Simulation summary

Calculations on KAg<sub>2</sub>BiCl<sub>6</sub> (space group R3) with r2SCAN+rVV10 yield an in-plane (ab) hole effective mass of 1.9 m_0 and a m*<sub>h</sub>,∥c of 1.4 m_0. Calculations on C<sub>5</sub>H<sub>6</sub>MnN<sub>8</sub> (space group Fdd2) with r2SCAN+rVV10 yield a m*<sub>h</sub>,a of 19 m_0. With r2SCAN+rVV10, we obtain for C<sub>14</sub>H<sub>16</sub>N<sub>2</sub>O<sub>3</sub>S (space group Pc) a b-axis hole mass m<sub>h</sub>,b of 4.5 m_0, a m<sub>h</sub>* (12° from c*) of 16 m_0 and a hole band mass in a direction inclined at 12° to [100] of 29 m_0. With r²SCAN, we obtain for Bi2TaO5F (space group Pca21) a m*<sub>h</sub>,∥c of 1.6 m_0 and a m*<sub>h</sub>,a of 2.1 m_0. With r²SCAN, we obtain for Li<sub>2</sub>YPuS<sub>4</sub> (space group P2/m) a b-axis hole mass m<sub>h</sub>,b of 0.45 m_0, a valence-band hole effective mass at an angle of 5° to c of 1.9 m_0 and a m<sub>h</sub> at 5° to the (100) plane normal of 18 m_0. With r2SCAN+rVV10, we obtain for La<sub>5</sub>GaTe<sub>8</sub> (space group I-4) an in-plane (ab) hole effective mass of 0.53 m_0 and a m*<sub>h</sub>,∥c of 26 m_0. Calculations on C<sub>15</sub>H<sub>10</sub>Br<sub>2</sub>O (space group P-1) with r2SCAN+rVV10 yield a valence-band hole effective mass at an angle of 13° to c of 1.2 m_0, a hole band mass in a direction inclined at 23° to [100] of 8.6 m_0 and an effective mass of holes at 23° to the ac-plane normal of 44 m_0. With r²SCAN, we obtain for In<sub>10</sub>SnS<sub>14</sub> (space group Pm) a b-axis hole mass m<sub>h</sub>,b of 1.3 m_0, a m<sub>h</sub> at 4° to the (100) plane normal of 2.8 m_0 and a valence-band hole effective mass at an angle of 4° to c of 5.1 m_0. Calculations on Sr2IF3 (space group C2/m) with r²SCAN yield a b-axis hole mass m<sub>h</sub>,b of 0.51 m_0 and a m*<sub>h</sub>,a of 1.6 m_0. Calculations on RbCuTeBr<sub>6</sub> (space group C2) with r2SCAN+rVV10 yield a hole band mass in a direction inclined at 3° to [100] of 7.8 m_0 and a b-axis hole mass m<sub>h</sub>,b of 12 m_0. With r2SCAN+rVV10, we obtain for Ag<sub>2</sub>RuBr<sub>4</sub>F<sub>2</sub> (space group C2/m) a b-axis hole mass m<sub>h</sub>,b of 1.4 m_0, a m<sub>h</sub> at 13° to the (100) plane normal of 5.8 m_0 and a valence-band hole effective mass at an angle of 13° to c of 29 m_0. Calculations on scandium sesquiselenide (space group R-3m) with r2SCAN+rVV10 yield an in-plane (ab) hole effective mass of 1.5 m_0 and a m*<sub>h</sub>,∥c of 0.38 m_0. Calculations on delta-lithium aluminium oxide with r²SCAN yield an in-plane (ab) hole effective mass of 1.1 m_0 and a m*<sub>h</sub>,∥c of 11 m_0. Calculations on SmY3V4O16 (space group C222) with r²SCAN yield a b-axis hole mass m<sub>h</sub>,b of 3.5 m_0, a m*<sub>h</sub>,∥c of 4.0 m_0 and a m*<sub>h</sub>,a of 7.2 m_0. With r2SCAN+U+rVV10, we obtain for TlSrCrCl6 (space group P-31c) an in-plane (ab) hole effective mass of 0.77 m_0 and a m*<sub>h</sub>,∥c of 0.85 m_0. With r²SCAN, we obtain for Be<sub>4</sub>Si<sub>2</sub>O<sub>7</sub>(OH)<sub>2</sub> (space group Cmc2<sub>1</sub>) a m*<sub>h</sub>,a of 2.2 m_0 and a m*<sub>h</sub>,∥c of 4.8 m_0.